GaB4P5 in Imm2, Si substituting for B (site 1 of 2), 1 in 12 by hybrid DFT (HSE06) (remark: doubtful: the cell isn't fully relaxed) → calculated max. energy gap near EF 0.668 eV, calculated energy of the lowest unoccupied state relative to the highest occupied state 0.000 eV
SrBi2O6 in P-31m, P incorporated on the O sublattice, 1 in 18 by HLE16 (remark: doubtful) → calculated max. energy gap near EF 0.605 eV [experimental value: undoped SrBi2O6 (PbSb2O6 type, P-31m): band gap = 1.93 eV]